Calculated properties

| compound | symmetry | case | functional | remark | result |
|---|---|---|---|---|---|
| gas-phase reaction MoCpEt(CO)3 → MoCp(CO)3 + Et | - | - | ωB97M-V//PBE0-D3(BJ) | - | DH_298 (bond dissociation enthalpy) 175.1 kJ mol⁻¹; ΔG (298 K, 1 bar) 114 kJ mol⁻¹; ΔG (500 K, 1 bar) 72 kJ mol⁻¹; ΔG (700 K, 1 bar) 31 kJ mol⁻¹ |
| otherwise hydrogen-covered germanium (001)-(2×1) surface | - | reaction Ga(CH3)2* + H* → GaCH3* + CH4(g) (elimination from an adsorbed fragment; the group's CH3 leaves with the other site's H) at neighbouring atoms of two dimers in one row (Ge-Ga(CH3)2 and Ge-H), 2.56 nm² cell | rev-vdW-DF2//r2SCAN+rVV10 | not checked against measurements | reaction energy to the separated products -0.05 eV; ΔE_rxn (adsorbed products, before desorption) -0.04 eV; desorption energy of the gaseous product -0.01 eV |
| reaction dmpd* + O* → CH3C(CH2)CC(CH2)CH3* + OH* on Ru(10-11) | - | dmpd: 2,4-dimethylpentadienyl | harmonic transition-state theory on r2SCAN+rVV10//rev-vdW-DF2 | the same calculation in rev-vdW-DF2 missed its lab check on barriers | log10 of the forward rate coefficient in s⁻¹ per surface site at 200 °C, for unit coverages of the reactants -1.2; log10 of the forward rate coefficient in s⁻¹ per surface site at 300 °C, for unit coverages of the reactants 1.3; log10 of the forward rate coefficient in s⁻¹ per surface site at 400 °C, for unit coverages of the reactants 3.2; log₁₀(k_−1/s⁻¹), reverse step, per site with θ = 1 for each reacting adsorbate, T = 300 °C 2.0 |
| cubic nickel diarsenide | - | r2SCAN structure | PBEsol | - | resistivity–mean free path product, constant-λ approximation 27.8 ×10⁻¹⁶ Ω m² |
| 5-atom Au cluster on clean W₂N(001) in the tetragonal β-Mo₂N structure type | - | unreacted with the surface | RPBE | the same calculation in r2SCAN+rVV10 missed its lab check; the surface is metastable, as it has a lower form | energy of the heaped or upright form less the flat-lying form 1.29 eV |
| surface reaction TiH* → Ti* + H* on the N/Ti-terminated TiN(100) surface | - | - | optB88-vdW//rev-vdW-DF2 | this method puts whole depositions too far uphill | energy change of the surface reaction, each species adsorbed on its own 0.84 eV |
| c-boron nitride | - | point defect V_N, charge +2, spin 1/2, about Td symmetry, nucleus: B with 4 N at 1.54 to 1.61 Å, 2.39 Å from the atom with the most spin, mean of 12 alike | PBEsol on HSE06 geometries | - | a_iso(¹¹B) 3.58 MHz; dipolar hyperfine coupling T of ¹¹B (A∥ = a_iso + 2T) 0.74 MHz; boron-11 quadrupole coupling constant (QCC) 0.75 MHz; ∫(ρ↑ − ρ↓) dV over the atom's Voronoi cell 0.006 electrons |
| orthorhombic platinum monosilicide | Pnma, orthorhombic | random distribution of Pt on the Si sublattice, 3.0 per 100 lattice sites, or 6% of the Si sites | PBEsol | the perfect host distorts too; part may come from the host's own distortion | root-mean-square displacement of atoms from their ideal lattice positions 0.14 angstrom; largest principal strain against the perfect crystal at equal volume (in any cell, uncertain by up to 2 points) 2.5 % |
| two-HF pathway for Si–N cleavage of the silicon nitride model cluster Si(NH₂)₂(OH)-NHSiH₃ in water | - | 3 further explicit waters, etchant at 1 mol/L, its parts already together, associative path | ωB97M-V/SMD//B3LYP-D4 | this method missed its lab check; the change with temperature is unreliable; probably overstates the barrier, as another protonated group would leave first; ωB97M-V's Si-N barriers are far below those from measured etch rates | Gibbs energy of activation at 80 °C taken as the largest increase from the reactants or any preceding minimum 51.2 kJ mol⁻¹; log10 of the reaction rate per bond in 1/s from the Eyring equation at 80 °C with the preassociated etchant complex at 1 M 5.3 |
| α-cristobalite SiO2(101) with 4.9 single silanols per nm² | - | band of the bend of OH bonded to Hf and Si (one mode per cell) at the reacting site before the step O-HfCl3* + H2S → O-HfCl2(SH)* + HCl (earlier: HfCl4 binds at O-H and loses Cl as HCl), 1.6 nm² cell | PBEsol | not checked against measurements; rough, from few k-points | IR intensity per cell summed over both in-plane directions 96 km/mol |
| isolated neutral S–Lu diatomic system | - | lowest electronic state found, head-on collision, by centre-of-mass energy | scalar-relativistic PBE0 | not checked against measurements | r_min(E = 1000 eV) 0.573 angstrom; r_min(E = 3000 eV) 0.4046 angstrom |
| clean Cu(111) surface | - | C atom (bonded to O and 2 C; one of 2 alike) of intact adsorbed acetylacetone (enol), coverage 1.14 per nm² | r2SCAN ΔSCF on r2SCAN+rVV10 geometries | not checked against measurements | core-level C 1s binding-energy shift (relative to C bonded to O and 2 C in gaseous Hacac, 1.25, 1.43 and 1.50 Å from its heavy neighbours, after adding the adsorbate-free surface's work function) -2.16 eV; initial-state part of the C 1s shift (relative to C bonded to O and 2 C in gaseous Hacac, 1.25, 1.43 and 1.50 Å from its heavy neighbours, after adding the adsorbate-free surface's work function) 1.39 eV; final-state (screening) part of the C 1s shift (relative to C bonded to O and 2 C in gaseous Hacac, 1.25, 1.43 and 1.50 Å from its heavy neighbours, after adding the adsorbate-free surface's work function) -3.55 eV |
| extra Al atom in OSG (SiCOH) in which one quarter of the bridges are CH₂ | - | charge 0, mean over cells | HSE06 on r2SCAN geometries | not checked against measurements; the glass is a bond-switching model | overall barrier to travel 10 Å from the most stable position 2.31 eV |
| P in place of one Mo atom 5.2 Å below the Mo(111) surface | - | - | r2SCAN+rVV10 on rescaled rev-vdW-DF2 geometries | the same calculation in rev-vdW-DF2 missed its lab check on pure metals | reaction energy of P-for-Mo substitution by PH₃ gas, with 3/2 H₂(g) and solid Mo as by-products 0.25 eV |
| homogeneous gas-phase protolytic reaction between SiH₂Cl₂ and (CH₃)₃CNH₂ producing SiH₂ClNHC(CH₃)₃ and HCl | - | - | ωB97X-D3(BJ) | - | r(Si–N) for the bond formed in the first product 1.70 angstrom; MBO of the newly formed Si–N bond in product 1 1.23; Hirshfeld charge q(Si) in the first product 0.36 e; H-Cl distance (new bond, second product) 1.28 angstrom; Mayer bond index for the H-Cl bond formed in the second product 0.99 |
| β-Si3N4(0001) with 6.0 NH2 and 6.0 NH per nm² | - | reaction N-InMe2* + NH3 + NH3 → N-InMe(NH2)* + CH4 + NH3 (co-reactant's ligand exchange; following N-H* + InMe3 → N-InMe2* + CH4; the grafted In is bonded to one N and two NH2 of the surface), 1.50 nm² cell | transition-state theory on ωB97M-V//r2SCAN+rVV10 | r2SCAN+rVV10 missed its lab check on barriers | log10 of the rate coefficient in s⁻¹ for crossing the barrier out of the adsorbed state at 100 °C -5.4; log10 of the rate coefficient in s⁻¹ for crossing the barrier out of the adsorbed state at 200 °C -1.5; log10 of the rate coefficient in s⁻¹ for crossing the barrier out of the adsorbed state at 300 °C 1.0; log10 of the rate coefficient in s⁻¹ for crossing the barrier out of the adsorbed state at 400 °C 2.8 |
| an adlayer of MeCp on Ir(211) | - | 1.82 nm² cell | rev-vdW-DF2 | - | work function at a coverage of 0.5 per nm² 4.93 eV; adsorbate Bader charge, averaged over the adlayer, at 0.5 adsorbates/nm² -0.08 e; work function at a coverage of 1.1 per nm² 4.48 eV; adsorbate Bader charge, averaged over the adlayer, at 1.1 adsorbates/nm² -0.13 e; work function at a coverage of 1.6 per nm² 4.12 eV; adsorbate Bader charge, averaged over the adlayer, at 1.6 adsorbates/nm² -0.15 e |
| amorphous In-Ga-Zn oxide (In:Ga:Zn = 2:1:2) | - | O atom (neighbours Ga at 1.80 Å (which has 5 O), Zn at 1.94 Å (4 O), In at 2.08 Å (6 O)), defect-free, quenched sample 2, 1 eV broadening, energy scale calibrated to ZnO's measured peak | LAK with a full core hole on r2SCAN geometries | such values missed their lab check; a learned potential made the glass | X-ray absorption onset E_onset at the O K edge (0.25 Mb criterion) 532.45 eV; O K-edge absorption centroid position in the 528–548 eV window 538.51 eV; 1st peak energy in O K-XANES (of 2 peaks) 534.5 eV; hν at the 2nd of 2 O K-edge absorption maxima 537.9 eV |
| amorphous ternary oxide containing indium and zinc in a mole ratio of 1 to 1 | - | O atom (bonded to 3 In and 1 Zn at 2.06 to 2.27 Å), defect-free, quenched sample 3 | r2SCAN with semicore states | such values missed their lab check; a learned potential made the glass | ¹⁷O C_Q -1.91 MHz |
| cubic boron monoarsenide | - | point defect Pᵢ, charge -1, no free-carrier scattering, 1e20 defects/cm³ | PBEsol (partly with r2SCAN force constants) + T-matrix and Boltzmann transport | the same calculation in r2SCAN missed its lab check on dopants that give free carriers; from a small supercell, whose images affect the defect strongly | lattice thermal conductivity reduction at room temperature 90 %; additional thermal resistivity at room temperature 7.3 m K/kW |
| low-density a-InGaZnO₄ (ρ = 5.53 g/cm³) | - | O atom (bonded to 1 In, 1 Ga and 1 Zn; 2.50 Å from the defect) at an O vacancy holding two H (charge +2; as one H on metal and a hydroxyl; the missing O was bonded to 1 In and 2 Ga; nearest metals Ga at 1.7 Å, In at 2.2 Å, Ga at 2.5 Å, Zn at 3.0 Å and Ga at 3.5 Å) | r²SCAN | such values missed their lab check; a learned potential made the glass | ¹⁷O C_Q 5.56 MHz; asymmetry η_Q of the quadrupole coupling tensor 0.50 |
| gas-phase reaction Al(N(CH3)2)Br2 → Al(N(CH3)2)Br + Br | - | - | r2SCAN-D4//PBE0-D3(BJ) | not checked against measurements | enthalpy of reaction at 298 K 414.7 kJ mol⁻¹ |
| amorphous oxide with a metal composition of In:Ga:Zn = 2:2:1 | - | O atom (bonded to 3 In and 1 Zn at 1.93 to 2.61 Å), defect-free, quenched sample 8 | HSE06 on r2SCAN geometries | such values missed their lab check; a learned potential made the glass | ¹⁷O C_Q 2.32 MHz |
| surface-bound SiHF₃ on silicon-terminated C54-TiSi₂(111) | - | - | detailed balance with unit sticking on rev-vdW-DF2 | this method missed its lab check on binding energies; a pose with a barely broken bond is lower; some starts fell apart, so it may be short-lived | base-10 logarithm of the desorption rate constant in s⁻¹ at 200 °C 13.6; base-10 logarithm of the desorption rate constant in s⁻¹ at 300 °C 13.7; base-10 logarithm of the desorption rate constant in s⁻¹ at 400 °C 13.8 |
| reactant complex of the gas-phase reaction Al(CH3CH(CH3)O)(CH3)2 + SiH(NH2)3 → AlH(CH3)2 + Si(NH2)3(OCH(CH3)2) | - | singlet; second reactant: a molecular model of a hydride on nitride; surface modeled: silicon nitride | ωB97X-D3(BJ) | - | r(Si–O) for the bond made in the reaction 2.83 angstrom; Mayer bond order (MBO) of the Si–O bond created during the reaction 0.07 |
| gaseous GaMe3(C2H4)⁻ | - | doublet, anion of: (ethylene)trimethylgallium | ωB97X-D3(BJ) | - | ZPE correction 4.231 eV |
| a-HfO₂ slab with 6.7 surface OH per nm² | - | reaction [C6H6N]* + Hf(MeCp)2Me2 → Me* + [C6H6N]Hf(MeCp)2Me (Hf(MeCp)2Me2 = dimethylbis(methylcyclopentadienyl)hafnium) at a full inhibitor layer of aniline (bound by aniline + OH* → C6H6N* + H2O; 4.2 per nm²), 1.19 nm² cell, gas at 10 Pa | transition-state theory on r2SCAN+rVV10 | not checked against measurements; a higher saddle may lie on the way; crowded by its periodic images; from a constrained structure, not a true saddle; one patch of a glass that a learned potential made; with estimated vibrations | Arrhenius activation energy of the surface reaction starting from the adsorbed state at 250 °C 2.27 eV; log10 of the attempt frequency for reaction from the adsorbed state in s⁻¹ at 250 °C 11.3; log10[k(250 °C)/s⁻¹] for the adsorbed precursor state reacting -10.6 |
| rutile TiO₂ supercell (8 formula units) with 2 Y substituting for Ti and 2 Cl for O | - | lowest arrangement found, stress-free, space group Imma, the ideal rutile cell's axes a ≤ b, single domain at 0 K and fixed strain | LDA | the same calculation in r2SCAN+rVV10 missed its lab check; undoped rutile TiO2 comes out much too soft | smallest eigenvalue of the static dielectric tensor 26.2; intermediate principal static dielectric constant 36.6; static dielectric constant κ along the highest-permittivity principal axis 83.5 |
| gas-phase reaction Mo(CH2CHCH2)4 → Mo(CH2CHCH2)2 + CH2CHCH2CH2CHCH2 | - | - | transition-state theory on ωB97M(2)//PBE0-D3(BJ) with Lindemann falloff | the same calculation in ωB97M-V missed its lab check on main-group rates; the saddle lies below the separated products; far from the other functionals; a ground state's spin is unsure; the products need a change of spin | base-10 logarithm of the reaction rate constant in s⁻¹ at 300 °C in N₂ at 100 Pa -1.6 |
| wurtzite GaN with 33.3% Lu on the cation sublattice | - | stress-free, one quasi-random Ga32Lu16N48 cell | r²SCAN | the same calculation in r2SCAN+rVV10 missed its lab check | basal-plane high-frequency permittivity ε_∞,11, 3 ∥ c 5.79; ε∞ (E ∥ c) 5.93 |
| the gas-phase reaction W(CO)5 → W(CO)4 + CO | - | - | ωB97M(2)//PBE0-D3(BJ) | this method missed its lab check | DH_298 (bond dissociation enthalpy) 187.3 kJ mol⁻¹ |
| dissociative electron ionisation of an isolated GeHF₂ molecule into GeHF⁺, atomic fluorine and 2 outgoing electrons | - | - | PBE0-D3(BJ)//ωB97X-D3(BJ) | not checked against measurements | minimum energy thermochemically required for the reaction at 0 K 13.48 eV |